Calculated properties

We ran r2SCAN+rVV10 on a top Ga atom (originally bonded to 6 F) carrying 3 acac (the surface has 3 F fewer) on sixfold-coordinated site on GaF3(01-12) (2.01 nm² surface cell) (remark: a state may be metastable) and found that its atomic charge of Ga from Bader analysis is 2.10 e, its combined Bader charge of the ligands is -1.63 e, its outward shift of the Ga atom is 1.65 Å, its smallest bond length linking the gallium atom to the surface is 1.92 Å and its number of bonds still linking the Ga atom to the surface is 2. We ran optB88-vdW//rev-vdW-DF2 on CH3OH on the (110) surface of molybdenum precovered with 5.3 iodine atoms per nm² (surface cell area 1.12 nm²) (remark: the same calculation in rev-vdW-DF2 missed its lab check on clean surfaces; the layer rearranges into a higher form than its reference, and a lower one may exist) and found that its E_ads (negative if bound) is -0.73 eV and its weakening of adsorption relative to the clean surface (positive if weaker) is 0.14 eV. We ran ωB97X-D3(BJ) on the gas-phase addition MoO2Cl2 + N2H4 → MoO(NH2NH)(OH)Cl2 and found that its zero-point vibrational energy contribution to the heat of reaction is 6.5 kJ mol⁻¹. When Si-on-Ga substitution near the Si3N4/polar GaN interfaces (Si3N4/GaN interface 1, gallium-polar (0001) orientation of the GaN, 5.9 Å into the GaN) is calculated with HISS (remark: one site in one model; shallow levels aren't counted), the stable charge from the valence band maximum to the conduction band minimum of GaN is 1 e. When a surface N atom (bonded to 4 Ta, and to B of the adsorbate; 0.2 Å above the adsorbate-free surface's top heavy atom) beside intact adsorbed BCl3 on bare cubic TaN(100), distorted (coverage 0.65 per nm²) is calculated with r2SCAN+rVV10 (remark: the thin slab distorts; the surface is metastable, as it has a lower form; a bond of the surface opens), the shortest N-Ta bond distance is 2.23 Å, the d_max(N–Ta) is 2.29 Å and the interatomic distance of the N-B bond (substrate to adsorbate) is 1.48 Å. When an O self-interstitial (O_i) in C-type yttria (total magnetic moment 0 μB for q = 0 and 1 μB for q = -1, metastable configuration at q = 0) is calculated with DFT-HSE06 (remark: a lower electronic state was found; one charge is never the lowest (negative U); such values missed their lab check), the lattice relaxation energy in charge state 0, starting from the relaxed structure of charge state -1 is 2.84 eV. When the mean spectrum of 8 random O atoms in amorphous Ga-Zn-O with Ga:Zn = 2:1 (sample 7, generated by quenching, no defect introduced, smeared by 1 eV, energy axis anchored to the peak position measured for ZnO) is calculated with r2SCAN with a full core hole (remark: not checked against measurements; a learned potential made the glass), the height of the only peak in the O K-edge absorption cross-section is 1.06 Mb. We ran r2SCAN+rVV10 on the band of the N-H stretch of hydrogen-bonded NH bonded to two Si (one mode per cell) at the reacting site after the step N-H* + SiPh(OMe)3 → N-SiPh(OMe)2* + MeOH on β-Si3N4(0001) with 6.0 NH2 and 6.0 NH per nm² (1.5 nm² cell) (remark: not checked against measurements; the product may have lower forms) and found that its IIR per cell (E ⊥ surface) is 65 km/mol. When an O atom (bonded to 1 In, 1 Ga and 1 Zn; 3.27 Å from the defect) at an O vacancy holding one H (charge -1; as H on metal; the missing O was bonded to 1 In, 1 Ga and 2 Zn; nearest metals Ga at 1.7 Å, Zn at 1.9 Å, Zn at 1.9 Å, In at 2.6 Å and Ga at 3.2 Å) in a-InGaZnO (In:Ga:Zn = 4:2:3) is calculated with DFT-r2SCAN (remark: such values missed their lab check; a learned potential made the glass; metals trap two of the electrons, and in HSE06 such forms are almost never as stable as charge +1), the NQCC C_Q for ¹⁷O is 4.41 MHz and the ηQ is 0.51. When Sr-doped Pbcn HfO2 with 3.12% of the cation sites substituted, charge-compensating vacancies on 1.56% of the O sites and additional uncompensated vacancies on 1.56% of the O sites (zero stress, one Hf31SrO62 special quasirandom structure (SQS)) is calculated with DFT-PBEsol (remark: not checked against measurements), the energy relative to the polar orthorhombic Pca2_1 phase is 81.4 meV per formula unit. We ran rev-vdW-DF2 on the band of the Ga-O stretch of OH bonded to Ga (one mode per cell) at the reacting site before the step O-H* + SiH3(NiPr2) → O-SiH3* + HNiPr2 on amorphous InGaZnO4 with 6.9 OH per nm² (1.2 nm² cell) (remark: not checked against measurements; one small patch, and a learned potential made the glass) and found that its IIR per cell (E ⊥ surface) is 21 km/mol. We ran r2SCAN + one-dimensional multiphonon theory with HSE06 coupling on a vacancy–Ge defect pair (V_O–Ge_Al) in alpha-aluminum oxide (space group R-3c) (total magnetic moment 0 μB for q = +3 and 1 μB for q = +2, metastable configuration at q = +2) (remark: one charge is never the lowest (negative U); the pair isn't bound at some charges; other routes probably dominate; the repulsion is overstated; such values missed their lab check badly, and real capture can be far faster) and found that its σp (direct multiphonon, 300 K, q = +2) is 1.5e-22 cm². We ran optB88-vdW//rev-vdW-DF2 on the reaction Ir(C2H4)2(Cp)* + O* → Ir(C2H4)2* + cyclo[CH(O)CHCHCHCH]* on Ir(100) (remark: this method puts whole depositions too far uphill; a bond is so stretched that an adsorbate may be little more than its pieces) and found that its energy of reaction with all species adsorbed separately is -3.27 eV. We ran PBEsol on HSE06 geometries on a W–Sr defect pair (W_Hf–Sr_Hf) in HfZrO4 (HZO) (space group Pc) (polar orthorhombic phase, Hf and Zr in alternate (001) planes, charge -2, spin 1, about C1 symmetry, nucleus: Zr with 7 O at 2.04 to 2.25 Å, 3.43 Å from the atom with the most spin) (remark: not checked against measurements) and found that its quadrupole interaction constant eQV_zz/h for zirconium-91 is 18.9 MHz. We ran CCSD(T)//ωB97X-D3(BJ) on the gas-phase dissociative electron attachment e⁻ + SnMe2(CF3) → SnMe2 + CF3⁻ (remark: not checked against measurements) and found that its 0 K thermochemical threshold energy is -0.05 eV. When a C–Pt defect pair (C_i–Pt_Si) in Si (silicon) (ground-state configuration in each charge state) is calculated with DD-r2SCAN, the relaxation volume for q = -1, EF at the VBM is 0.7 Å^3, the relaxation volume in charge state -1 with the Fermi level at the conduction band minimum is 3.4 Å^3, the minimum dE_f/dε over defect orientations for biaxial tensile strain in the (001) plane, q = -1, EF at the VBM is -144 meV/%, the max. slope of formation energy vs. (001) biaxial tensile strain across orientational variants of the defect, q = -1, EF = VBM is 272 meV/%, the strain derivative of the defect formation energy for uniaxial stress along [110] (tensile strain positive), charge state -1, EF at the VBM, minimum over defect orientations is -111 meV/% and the max ∂E_form/∂ε for [110] uniaxial stress, tension positive, maximum taken over orientations, charge state q = -1, εF = VBM is 141 meV/%.